First-principles data

crystal; symmetry; theory; B0 [GPa]
tetragonal LiFeBr₄; I4̄; HISS; 4
hexagonal La₂S₂HF; P6̄m2; SevenNet-l3i5 (machine-learned potential); 78